Relaxed structures from a DFT study of Os on Ru's site at the basal ⟨a⟩ edge dislocation in Ru (P63/mmc)

They can include metastable forms and reference structures, such as a clean host or a free molecule. Learned potentials proposed many of the starting structures, and made any amorphous part.

The defect in the dipole's cell (OsRu743), relaxed in PBEsol with the first 502 atoms held:
744
Lattice="41.8698 0 0 0.0729 25.5336 2.3305 0 0 9.3219" pbc="T T T"
Ru 9.901 5.577 0.554
Ru 4.471 1.298 0.74
Ru 15.733 1.311 0.733
Ru 7.262 1.406 0.698
Ru 10.095 1.443 0.69
Ru 12.938 1.419 0.696
Ru 4.173 5.471 0.749
Ru 16.022 5.474 0.738
Ru 7.103 5.578 0.681
Ru 13.245 5.621 0.669
Ru 37.989 0.869 0.803
Ru 40.768 1.008 0.784
Ru 1.676 1.15 0.764
Ru 35.134 4.976 0.785
Ru 37.849 5.077 0.781
Ru 40.57 5.202 0.775
Ru 1.43 5.335 0.768
Ru 18.815 5.339 0.767
Ru 8.628 3.496 1.405
Ru 11.547 3.532 1.365
Ru 0.19 3.17 1.537
Ru 2.963 3.311 1.514
Ru 17.249 3.324 1.504
Ru 5.788 3.47 1.456
Ru 14.428 3.473 1.461
Ru 31.063 7.032 1.546
Ru 25.691 7.139 1.548
Ru 28.376 7.061 1.546
Ru 33.751 7.065 1.547
Ru 36.436 7.144 1.549
Ru 28.44 11.312 1.517
Ru 31.072 11.28 1.512
Ru 33.706 11.315 1.518
Ru 25.809 11.398 1.529
Ru 36.339 11.405 1.531
Ru 23.187 11.537 1.545
Ru 38.963 11.541 1.546
Ru 36.231 15.685 1.504
Ru 38.817 15.85 1.534
Ru 36.548 2.911 1.566
Ru 39.3 3.033 1.553
Ru 23.013 7.254 1.551
Ru 39.115 7.257 1.551
Ru 20.35 7.39 1.56
Ru 41.782 7.389 1.557
Ru 2.553 7.53 1.575
Ru 17.712 7.539 1.58
Ru 5.15 7.698 1.622
Ru 15.136 7.723 1.636
Ru 20.576 11.691 1.563
Ru 41.578 11.687 1.561
Ru 2.316 11.837 1.58
Ru 17.971 11.848 1.583
Ru 4.92 11.984 1.602
Ru 15.368 11.998 1.605
Ru 7.533 12.089 1.621
Ru 10.146 12.115 1.636
Ru 12.755 12.094 1.623
Ru 41.43 16 1.55
Ru 2.19 16.139 1.56
Ru 4.835 16.262 1.568
Ru 7.493 16.35 1.574
Ru 15.468 16.273 1.569
Ru 10.153 16.38 1.577
Ru 12.812 16.356 1.575
Ru 7.663 7.888 1.708
Ru 12.62 7.874 1.74
Ru 10.159 7.818 1.769
Ru 11.422 5.6 2.842
Ru 8.68 5.588 2.918
Ru 8.665 1.425 3.028
Ru 11.523 1.447 3.008
Ru 14.332 1.374 3.049
Ru 5.598 5.536 3.048
Ru 33.689 13.446 3.037
Ru 36.601 0.806 3.144
Ru 39.378 0.937 3.123
Ru 0.287 1.079 3.105
Ru 3.072 1.224 3.084
Ru 17.135 1.235 3.081
Ru 5.876 1.366 3.051
Ru 33.775 4.941 3.117
Ru 36.492 5.023 3.114
Ru 39.209 5.138 3.109
Ru 0.062 5.268 3.103
Ru 20.179 5.269 3.102
Ru 2.804 5.402 3.094
Ru 17.424 5.408 3.087
Ru 14.637 5.551 3.055
Ru 28.409 9.181 3.082
Ru 31.069 9.156 3.08
Ru 33.728 9.185 3.083
Ru 25.753 9.265 3.088
Ru 36.386 9.271 3.089
Ru 23.11 9.389 3.096
Ru 39.031 9.393 3.096
Ru 20.483 9.535 3.108
Ru 41.662 9.532 3.106
Ru 2.405 9.682 3.123
Ru 17.877 9.694 3.126
Ru 36.302 13.548 3.054
Ru 38.906 13.695 3.076
Ru 41.514 13.845 3.095
Ru 2.259 13.991 3.11
Ru 18.035 14.002 3.112
Ru 4.883 14.128 3.126
Ru 15.413 14.139 3.127
Ru 7.516 14.218 3.138
Ru 12.781 14.225 3.141
Ru 10.149 14.255 3.145
Ru 38.666 18.003 3.083
Ru 41.309 18.143 3.099
Ru 2.106 18.274 3.105
Ru 4.784 18.389 3.108
Ru 15.529 18.399 3.109
Ru 7.47 18.469 3.11
Ru 10.157 18.503 3.111
Ru 12.845 18.476 3.11
Ru 38.25 22.219 3.148
Ru 41.029 22.362 3.119
Ru 1.918 22.499 3.104
Ru 4.67 22.621 3.091
Ru 15.664 22.633 3.09
Ru 7.418 22.709 3.08
Ru 10.166 22.745 3.076
Ru 12.916 22.717 3.08
Ru 4.992 9.849 3.151
Ru 15.295 9.866 3.158
Ru 7.577 9.971 3.202
Ru 10.145 9.992 3.228
Ru 12.716 9.982 3.209
Ru 10.095 3.496 3.707
Ru 12.965 3.523 3.729
Ru 4.374 3.387 3.818
Ru 15.847 3.402 3.819
Ru 7.219 3.535 3.766
Ru 29.757 11.286 3.844
Ru 32.388 11.289 3.843
Ru 6.004 24.78 3.836
Ru 14.339 24.794 3.835
Ru 8.776 24.852 3.818
Ru 11.563 24.857 3.816
Ru 37.924 2.969 3.89
Ru 40.679 3.101 3.876
Ru 1.574 3.241 3.858
Ru 29.719 7.038 3.877
Ru 32.407 7.041 3.877
Ru 35.094 7.098 3.878
Ru 24.351 7.192 3.88
Ru 37.776 7.198 3.88
Ru 21.679 7.32 3.885
Ru 40.451 7.322 3.884
Ru 1.236 7.458 3.894
Ru 19.028 7.463 3.896
Ru 3.858 7.61 3.922
Ru 16.419 7.627 3.931
Ru 27.124 11.348 3.852
Ru 35.023 11.35 3.854
Ru 24.496 11.463 3.868
Ru 37.652 11.47 3.869
Ru 21.881 11.614 3.884
Ru 40.271 11.614 3.884
Ru 1.012 11.762 3.901
Ru 19.273 11.769 3.903
Ru 3.618 11.914 3.922
Ru 16.671 11.926 3.925
Ru 6.225 12.043 3.942
Ru 14.065 12.057 3.946
Ru 37.52 15.771 3.851
Ru 40.121 15.926 3.873
Ru 0.873 16.07 3.886
Ru 3.511 16.205 3.895
Ru 16.792 16.215 3.895
Ru 6.163 16.311 3.901
Ru 14.141 16.321 3.902
Ru 8.823 16.374 3.906
Ru 11.482 16.376 3.906
Ru 39.795 20.197 3.889
Ru 0.649 20.329 3.881
Ru 3.369 20.455 3.876
Ru 6.086 20.557 3.871
Ru 8.803 20.618 3.868
Ru 11.521 20.618 3.868
Ru 14.239 20.567 3.871
Ru 39.541 24.381 3.892
Ru 0.451 24.524 3.873
Ru 3.228 24.663 3.855
Ru 6.408 7.809 3.983
Ru 13.884 7.835 4.021
Ru 8.841 12.116 3.961
Ru 11.449 12.112 3.962
Ru 8.9 7.882 4.086
Ru 11.399 7.853 4.086
Ru 10.269 5.571 5.209
Ru 13.051 5.58 5.301
Ru 40.768 1.008 5.445
Ru 1.677 1.151 5.426
Ru 4.471 1.296 5.399
Ru 15.732 1.314 5.398
Ru 7.263 1.408 5.362
Ru 10.099 1.441 5.35
Ru 12.938 1.415 5.354
Ru 35.133 4.976 5.447
Ru 37.85 5.078 5.442
Ru 40.57 5.203 5.437
Ru 1.424 5.335 5.429
Ru 18.805 5.34 5.428
Ru 4.2 5.466 5.408
Ru 16.055 5.485 5.403
Ru 6.974 5.611 5.356
Ru 27.08 9.217 5.416
Ru 29.738 9.161 5.411
Ru 32.398 9.161 5.412
Ru 35.058 9.222 5.416
Ru 24.429 9.324 5.422
Ru 37.711 9.328 5.423
Ru 21.794 9.461 5.431
Ru 40.349 9.462 5.431
Ru 1.101 9.605 5.444
Ru 19.177 9.613 5.447
Ru 34.997 13.49 5.375
Ru 37.604 13.618 5.395
Ru 40.21 13.77 5.416
Ru 0.951 13.918 5.433
Ru 19.341 13.926 5.434
Ru 3.57 14.062 5.449
Ru 37.364 17.922 5.394
Ru 39.986 18.074 5.423
Ru 0.77 18.21 5.434
Ru 3.444 18.335 5.437
Ru 6.126 18.435 5.439
Ru 14.188 18.442 5.44
Ru 8.813 18.493 5.441
Ru 11.502 18.498 5.441
Ru 0.54 22.431 5.442
Ru 3.295 22.563 5.428
Ru 6.044 22.671 5.416
Ru 8.793 22.734 5.408
Ru 11.54 22.739 5.406
Ru 14.29 22.681 5.415
Ru 37.99 0.869 5.463
Ru 3.703 9.761 5.466
Ru 16.585 9.782 5.469
Ru 6.28 9.925 5.505
Ru 14.003 9.938 5.516
Ru 16.725 14.076 5.45
Ru 6.198 14.183 5.463
Ru 8.833 14.246 5.474
Ru 14.098 14.19 5.466
Ru 11.465 14.251 5.474
Ru 39.644 22.291 5.46
Ru 8.864 9.995 5.552
Ru 11.425 9.997 5.553
Ru 8.654 3.524 6.037
Ru 5.778 3.46 6.131
Ru 11.563 3.492 6.06
Ru 14.411 3.491 6.104
Ru 10.173 24.868 6.145
Ru 36.549 2.911 6.227
Ru 39.301 3.033 6.214
Ru 0.189 3.17 6.199
Ru 2.968 3.313 6.171
Ru 17.253 3.323 6.17
Ru 31.063 7.032 6.207
Ru 25.691 7.139 6.209
Ru 28.375 7.061 6.207
Ru 33.75 7.065 6.208
Ru 36.436 7.144 6.209
Ru 23.013 7.254 6.212
Ru 39.115 7.258 6.212
Ru 20.35 7.39 6.219
Ru 41.782 7.389 6.219
Ru 2.556 7.528 6.234
Ru 17.717 7.541 6.242
Ru 28.44 11.312 6.177
Ru 31.072 11.28 6.172
Ru 33.706 11.316 6.179
Ru 25.809 11.4 6.19
Ru 36.338 11.404 6.192
Ru 23.187 11.538 6.206
Ru 38.963 11.541 6.207
Ru 20.576 11.691 6.224
Ru 41.578 11.687 6.222
Ru 2.316 11.837 6.241
Ru 17.971 11.849 6.244
Ru 36.231 15.682 6.165
Ru 38.818 15.85 6.194
Ru 41.43 15.999 6.211
Ru 2.19 16.139 6.221
Ru 4.835 16.262 6.229
Ru 7.493 16.349 6.235
Ru 15.468 16.273 6.23
Ru 10.152 16.38 6.238
Ru 12.812 16.356 6.235
Ru 38.414 20.13 6.224
Ru 41.158 20.264 6.215
Ru 2.01 20.394 6.209
Ru 4.727 20.509 6.204
Ru 15.597 20.52 6.204
Ru 7.445 20.594 6.2
Ru 10.162 20.626 6.198
Ru 12.879 20.6 6.2
Ru 38.146 24.308 6.234
Ru 40.931 24.453 6.213
Ru 1.84 24.595 6.194
Ru 4.617 24.726 6.174
Ru 15.727 24.736 6.174
Ru 7.388 24.823 6.159
Ru 12.949 24.831 6.153
Ru 5.148 7.696 6.282
Ru 15.139 7.734 6.302
Ru 4.92 11.984 6.263
Ru 15.369 11.998 6.266
Ru 7.533 12.088 6.28
Ru 10.145 12.115 6.297
Ru 12.755 12.094 6.286
Ru 10.139 7.82 6.431
Ru 7.669 7.877 6.381
Ru 12.633 7.89 6.387
Ru 8.727 5.606 7.514
Ru 11.46 5.591 7.553
Ru 3.073 1.223 7.745
Ru 17.135 1.237 7.741
Ru 5.872 1.363 7.715
Ru 8.673 1.441 7.674
Ru 11.529 1.432 7.689
Ru 14.325 1.382 7.705
Ru 5.578 5.539 7.727
Ru 14.614 5.551 7.693
Ru 28.409 9.181 7.743
Ru 31.068 9.156 7.74
Ru 33.728 9.184 7.744
Ru 25.753 9.266 7.749
Ru 33.689 13.445 7.696
Ru 36.302 13.548 7.715
Ru 38.906 13.695 7.737
Ru 38.669 18.001 7.742
Ru 7.418 22.709 7.742
Ru 10.167 22.744 7.737
Ru 12.915 22.716 7.74
Ru 36.601 0.808 7.803
Ru 39.378 0.937 7.785
Ru 0.286 1.079 7.766
Ru 33.775 4.941 7.779
Ru 36.492 5.023 7.775
Ru 39.209 5.138 7.77
Ru 0.06 5.268 7.764
Ru 20.178 5.269 7.763
Ru 2.807 5.401 7.752
Ru 17.427 5.41 7.752
Ru 36.386 9.271 7.75
Ru 23.109 9.389 7.757
Ru 39.031 9.393 7.757
Ru 20.483 9.535 7.768
Ru 41.662 9.532 7.768
Ru 2.405 9.682 7.783
Ru 17.878 9.694 7.788
Ru 4.992 9.846 7.812
Ru 15.296 9.871 7.82
Ru 41.515 13.844 7.756
Ru 2.259 13.991 7.771
Ru 18.035 14.002 7.772
Ru 4.883 14.127 7.786
Ru 15.413 14.14 7.789
Ru 7.516 14.219 7.8
Ru 12.781 14.225 7.801
Ru 10.149 14.255 7.806
Ru 41.309 18.143 7.761
Ru 2.105 18.275 7.767
Ru 4.785 18.389 7.769
Ru 15.53 18.399 7.77
Ru 7.469 18.47 7.771
Ru 10.158 18.503 7.772
Ru 12.845 18.476 7.771
Ru 38.255 22.221 7.804
Ru 41.028 22.362 7.781
Ru 1.919 22.499 7.765
Ru 4.671 22.622 7.751
Ru 15.664 22.633 7.752
Ru 7.572 9.978 7.861
Ru 10.147 9.992 7.889
Ru 12.711 9.979 7.872
Ru 7.233 3.523 8.403
Ru 10.09 3.501 8.373
Ru 12.978 3.547 8.415
Ru 40.678 3.101 8.538
Ru 1.576 3.241 8.517
Ru 4.365 3.387 8.488
Ru 15.836 3.402 8.469
Ru 29.719 7.039 8.538
Ru 32.407 7.04 8.538
Ru 35.094 7.1 8.539
Ru 24.351 7.193 8.541
Ru 37.776 7.197 8.541
Ru 21.679 7.32 8.545
Ru 40.451 7.322 8.545
Ru 27.124 11.346 8.514
Ru 29.757 11.287 8.504
Ru 32.388 11.287 8.505
Ru 35.023 11.352 8.515
Ru 24.496 11.464 8.529
Ru 37.652 11.469 8.53
Ru 21.881 11.613 8.545
Ru 40.271 11.614 8.545
Ru 37.522 15.768 8.513
Ru 40.12 15.926 8.534
Ru 0.873 16.071 8.547
Ru 39.789 20.197 8.549
Ru 0.649 20.33 8.542
Ru 3.37 20.455 8.537
Ru 6.086 20.557 8.532
Ru 8.803 20.615 8.529
Ru 11.521 20.622 8.529
Ru 14.238 20.566 8.532
Ru 0.45 24.524 8.534
Ru 3.229 24.663 8.515
Ru 6.003 24.781 8.498
Ru 8.778 24.85 8.479
Ru 14.338 24.793 8.495
Ru 11.565 24.858 8.479
Ru 37.923 2.969 8.551
Ru 1.237 7.458 8.554
Ru 19.03 7.463 8.559
Ru 3.858 7.607 8.583
Ru 16.42 7.631 8.595
Ru 1.012 11.762 8.562
Ru 19.273 11.769 8.564
Ru 3.618 11.912 8.583
Ru 16.671 11.928 8.587
Ru 6.224 12.047 8.604
Ru 8.841 12.112 8.62
Ru 11.449 12.118 8.625
Ru 14.064 12.053 8.607
Ru 3.511 16.204 8.556
Ru 16.792 16.216 8.557
Ru 6.163 16.312 8.562
Ru 14.141 16.32 8.564
Ru 8.823 16.373 8.567
Ru 11.483 16.377 8.567
Ru 39.541 24.382 8.554
Ru 6.411 7.811 8.66
Ru 13.888 7.837 8.66
Ru 8.905 7.877 8.739
Ru 11.405 7.865 8.753
Ru 34.998 13.486 10.035
Ru 27.08 9.218 10.076
Ru 29.738 9.159 10.072
Ru 32.398 9.162 10.073
Ru 35.058 9.221 10.077
Ru 24.429 9.323 10.083
Ru 37.71 9.328 10.084
Ru 21.794 9.461 10.093
Ru 40.349 9.461 10.092
Ru 1.102 9.605 10.105
Ru 19.177 9.613 10.107
Ru 3.701 9.763 10.126
Ru 16.581 9.779 10.133
Ru 37.604 13.62 10.057
Ru 40.21 13.77 10.077
Ru 0.951 13.918 10.094
Ru 19.341 13.926 10.095
Ru 3.57 14.063 10.11
Ru 16.725 14.075 10.112
Ru 6.198 14.181 10.124
Ru 8.833 14.248 10.134
Ru 11.465 14.249 10.136
Ru 14.098 14.192 10.126
Ru 37.364 17.924 10.055
Ru 39.985 18.074 10.086
Ru 0.77 18.21 10.094
Ru 3.444 18.335 10.098
Ru 6.126 18.434 10.101
Ru 14.188 18.444 10.101
Ru 8.813 18.495 10.102
Ru 11.502 18.497 10.102
Ru 39.642 22.291 10.123
Ru 0.54 22.431 10.102
Ru 3.295 22.563 10.089
Ru 6.044 22.671 10.077
Ru 8.793 22.735 10.068
Ru 11.541 22.739 10.069
Ru 14.289 22.68 10.076
Ru 6.283 9.923 10.167
Ru 14.004 9.938 10.177
Ru 8.863 10.001 10.21
Ru 11.424 9.991 10.218
Ru 4.617 24.724 10.837
Ru 15.725 24.739 10.833
Ru 7.392 24.823 10.816
Ru 12.953 24.833 10.817
Ru 10.167 24.869 10.807
Ru 38.411 20.131 10.888
Ru 41.159 20.264 10.876
Ru 2.01 20.394 10.87
Ru 4.728 20.509 10.865
Ru 15.597 20.52 10.865
Ru 7.445 20.593 10.861
Ru 10.162 20.626 10.859
Ru 12.88 20.6 10.861
Ru 38.145 24.309 10.896
Ru 40.932 24.453 10.874
Ru 1.84 24.595 10.855
Ru 26.881 0.746 0.823
Ru 29.656 0.68 0.84
Ru 32.442 0.685 0.84
Ru 35.216 0.752 0.82
Ru 24.103 0.865 0.805
Ru 21.32 1.008 0.785
Ru 18.534 1.159 0.763
Ru 29.699 4.915 0.789
Ru 32.417 4.92 0.789
Ru 26.982 4.972 0.786
Ru 24.264 5.072 0.781
Ru 21.541 5.201 0.775
Ru 31.075 15.543 1.427
Ru 28.512 15.557 1.446
Ru 20.037 3.172 1.536
Ru 33.65 15.555 1.456
Ru 25.926 15.665 1.497
Ru 23.344 15.843 1.531
Ru 28.304 2.821 1.578
Ru 31.053 2.792 1.581
Ru 33.802 2.825 1.576
Ru 25.555 2.905 1.567
Ru 22.8 3.03 1.553
Ru 20.738 16.004 1.55
Ru 18.112 16.15 1.562
Ru 28.588 17.647 2.93
Ru 31.083 17.717 2.885
Ru 33.554 17.657 2.934
Ru 28.467 13.443 3.032
Ru 31.077 13.42 3.021
Ru 26.082 17.8 3.016
Ru 36.074 17.835 3.034
Ru 25.494 0.803 3.146
Ru 22.713 0.935 3.126
Ru 19.928 1.083 3.105
Ru 28.34 4.938 3.118
Ru 31.058 4.91 3.12
Ru 25.623 5.018 3.114
Ru 22.904 5.134 3.109
Ru 25.853 13.539 3.052
Ru 23.25 13.69 3.074
Ru 20.646 13.848 3.095
Ru 23.505 17.995 3.076
Ru 20.871 18.149 3.099
Ru 18.208 18.285 3.107
Ru 23.972 22.215 3.148
Ru 21.186 22.364 3.124
Ru 18.421 22.508 3.105
Ru 28.27 0.708 3.167
Ru 31.047 0.669 3.173
Ru 33.831 0.711 3.16
Os 26.811 22.045 3.215
Ru 35.438 22.072 3.189
Ru 29.654 22.043 3.257
Ru 32.568 22.011 3.282
Ru 29.797 15.539 3.764
Ru 32.358 15.54 3.765
Ru 27.219 15.599 3.801
Ru 34.942 15.608 3.811
Ru 24.637 15.755 3.849
Ru 29.68 2.798 3.912
Ru 32.427 2.801 3.91
Ru 26.93 2.858 3.904
Ru 35.175 2.863 3.902
Ru 24.179 2.965 3.891
Ru 21.42 3.1 3.876
Ru 18.645 3.248 3.852
Ru 27.032 7.096 3.878
Ru 22.045 15.926 3.872
Ru 19.427 16.079 3.887
Ru 25.174 20.054 3.917
Ru 37.018 20.066 3.911
Ru 22.418 20.199 3.891
Ru 19.679 20.338 3.883
Ru 16.956 20.466 3.876
Ru 25.488 24.223 3.923
Ru 36.746 24.236 3.92
Ru 22.688 24.379 3.896
Ru 19.9 24.529 3.873
Ru 17.116 24.674 3.852
Ru 34.242 19.921 3.966
Ru 28.171 19.958 4.018
Ru 28.282 24.122 3.967
Ru 31.119 24.093 3.969
Ru 33.956 24.126 3.957
Ru 30.956 19.965 4.112
Ru 29.826 17.68 5.232
Ru 32.324 17.656 5.23
Ru 27.339 17.701 5.296
Ru 34.816 17.721 5.333
Ru 21.32 1.008 5.446
Ru 18.534 1.158 5.423
Ru 32.417 4.917 5.449
Ru 26.981 4.971 5.447
Ru 24.265 5.072 5.442
Ru 21.542 5.2 5.436
Ru 29.772 13.424 5.355
Ru 32.38 13.418 5.356
Ru 27.157 13.48 5.372
Ru 24.551 13.613 5.393
Ru 21.949 13.769 5.415
Ru 24.804 17.909 5.388
Ru 22.195 18.075 5.422
Ru 19.543 18.219 5.434
Ru 16.87 18.346 5.438
Ru 19.801 22.438 5.443
Ru 17.041 22.574 5.428
Ru 26.881 0.745 5.486
Ru 29.657 0.68 5.502
Ru 32.443 0.683 5.5
Ru 35.215 0.753 5.482
Ru 24.104 0.864 5.466
Ru 29.699 4.918 5.45
Ru 25.384 22.134 5.504
Ru 36.843 22.144 5.501
Ru 22.577 22.29 5.468
Ru 28.247 22.016 5.59
Ru 31.122 22.04 5.611
Ru 33.997 21.997 5.554
Ru 31.078 15.544 6.089
Ru 28.506 15.554 6.108
Ru 33.645 15.562 6.114
Ru 28.304 2.821 6.238
Ru 31.053 2.791 6.242
Ru 33.801 2.825 6.238
Ru 25.555 2.905 6.229
Ru 22.8 3.03 6.214
Ru 20.034 3.174 6.196
Ru 25.927 15.671 6.16
Ru 23.345 15.844 6.192
Ru 20.739 16.004 6.211
Ru 18.112 16.15 6.222
Ru 23.8 20.129 6.231
Ru 21.043 20.269 6.216
Ru 18.317 20.404 6.21
Ru 24.087 24.302 6.238
Ru 21.293 24.455 6.214
Ru 18.508 24.603 6.193
Ru 26.589 19.981 6.27
Ru 35.618 19.996 6.272
Ru 29.696 24.09 6.31
Ru 32.553 24.11 6.291
Ru 26.888 24.167 6.275
Ru 35.342 24.166 6.269
Ru 32.529 19.946 6.405
Ru 29.784 19.938 6.47
Ru 31.064 17.719 7.547
Ru 33.561 17.645 7.607
Ru 28.603 17.662 7.577
Ru 28.467 13.442 7.694
Ru 31.076 13.42 7.681
Ru 25.853 13.539 7.713
Ru 23.251 13.69 7.735
Ru 26.086 17.811 7.683
Ru 36.073 17.831 7.694
Ru 23.51 17.999 7.739
Ru 28.268 0.706 7.824
Ru 31.052 0.668 7.833
Ru 33.827 0.711 7.824
Ru 25.493 0.801 7.808
Ru 22.713 0.935 7.786
Ru 19.927 1.083 7.766
Ru 28.341 4.937 7.779
Ru 31.058 4.91 7.781
Ru 25.622 5.018 7.775
Ru 22.904 5.134 7.77
Ru 20.646 13.848 7.756
Ru 20.872 18.149 7.759
Ru 18.208 18.285 7.768
Ru 23.97 22.213 7.816
Ru 21.185 22.365 7.783
Ru 18.42 22.508 7.766
Ru 32.588 22.039 7.915
Ru 26.795 22.063 7.86
Ru 35.429 22.061 7.863
Ru 29.676 22.005 7.953
Ru 29.798 15.544 8.42
Ru 32.359 15.534 8.429
Ru 21.419 3.1 8.536
Ru 18.648 3.248 8.515
Ru 27.032 7.094 8.539
Ru 27.218 15.598 8.462
Ru 34.939 15.609 8.472
Ru 24.64 15.758 8.507
Ru 22.045 15.926 8.533
Ru 19.428 16.078 8.548
Ru 19.68 20.338 8.543
Ru 16.956 20.466 8.537
Ru 19.9 24.53 8.534
Ru 17.116 24.674 8.514
Ru 29.679 2.799 8.571
Ru 32.426 2.8 8.572
Ru 26.93 2.858 8.564
Ru 35.175 2.863 8.563
Ru 24.179 2.965 8.552
Ru 34.108 19.956 8.642
Ru 25.201 20.063 8.581
Ru 37.045 20.06 8.57
Ru 22.407 20.199 8.553
Ru 28.284 24.118 8.625
Ru 31.125 24.093 8.63
Ru 33.956 24.128 8.621
Ru 25.487 24.226 8.587
Ru 36.747 24.234 8.578
Ru 22.686 24.379 8.556
Ru 27.984 19.916 8.653
Ru 31.311 19.957 8.767
Ru 29.819 17.672 9.884
Ru 32.319 17.66 9.899
Ru 29.773 13.417 10.014
Ru 32.38 13.423 10.019
Ru 27.158 13.484 10.033
Ru 27.336 17.697 9.979
Ru 34.812 17.72 9.978
Ru 24.802 17.906 10.044
Ru 24.55 13.61 10.053
Ru 21.948 13.77 10.076
Ru 22.192 18.075 10.082
Ru 19.543 18.218 10.095
Ru 16.87 18.346 10.1
Ru 22.576 22.289 10.127
Ru 19.801 22.438 10.105
Ru 17.041 22.574 10.089
Ru 28.245 21.987 10.23
Ru 33.985 22.013 10.237
Ru 25.383 22.136 10.175
Ru 36.852 22.144 10.154
Ru 31.127 22.035 10.269
Ru 26.602 19.983 10.946
Ru 35.637 19.993 10.915
Ru 23.793 20.125 10.888
Ru 21.043 20.269 10.878
Ru 18.316 20.404 10.871
Ru 26.896 24.153 10.935
Ru 35.347 24.17 10.927
Ru 24.083 24.304 10.899
Ru 21.294 24.454 10.875
Ru 18.507 24.603 10.855
Ru 29.693 24.107 10.952
Ru 32.545 24.093 10.967
Ru 29.767 19.94 11.09
Ru 32.493 19.93 11.124
